Calculated properties

bare TiN(100) surface, reaction CH3S* → CH3* + S* at a full inhibitor layer of methanethiol (bound by MeSH → CH3S* + ½ H2; 6.2 per nm²), A = 1.78 nm² per cell | transition-state theory on r²SCAN+rVV10 (remark: this method missed its lab check on layers' densities and losses; the products may lie far above their lowest places) | log10 of the reverse rate constant in s⁻¹ at 250 °C 4.4
clean Ru(0001), reaction Ru(dmbd)(CO)3 → C9H9O3Ru* + H* (by C-H scission; Ru(dmbd)(CO)3 = tricarbonyl(2,3-dimethylbutadiene)ruthenium) at a full inhibitor layer of aniline (bound by aniline → C6H6N* + ½ H2; 1.9 per nm²), 1.57 nm² surface unit cell, gas-phase pressure of 10 Pa | transition-state theory on rev-vdW-DF2//r²SCAN+rVV10 (remark: not checked against measurements; an unconfirmed saddle; other bonds change too; with estimated vibrations) | log10 of the reverse rate constant in s⁻¹ at 250 °C 8.2 | log10 of the reactive sticking probability at 250 °C 0.0
clean W(110), reaction C2H5O* + H2O → EtOH + OH* at a full inhibitor layer of ethanol (bound by EtOH → C2H5O* + ½ H2; 6.7 per nm²), 1.48 nm² surface unit cell, gas-phase pressure of 10 Pa | transition-state theory on optB88-vdW//r²SCAN+rVV10 (remark: r2SCAN+rVV10 missed its lab check on layers' densities and losses) | log10 of the reverse rate constant in s⁻¹ at 250 °C 12.9 | log10 of the reactive sticking probability at 250 °C -1.0
amorphous HfO2 film surface with an areal OH density of 6.7/nm², reaction O-H* + Ru(EtCp)2 → O-Ru(EtCp)* + EtCpH (Ru(EtCp)2 = bis(ethylcyclopentadienyl)ruthenium) at a full inhibitor layer of acetylacetone (enol) (bound by Hacac + OH* → C5H7O2* + H2O; 3.3 per nm²), less one molecule per cell,, 1.19 nm² surface unit cell, gas-phase pressure of 10 Pa | transition-state theory on rev-vdW-DF2//r²SCAN+rVV10 (remark: not checked against measurements; a higher saddle may lie on the way; from a constrained structure, not a true saddle; one patch of a glass that a learned potential made; with estimated vibrations) | log10 of the reverse rate constant in s⁻¹ at 250 °C 8.0 | log10 of the reactive sticking probability at 250 °C -30.2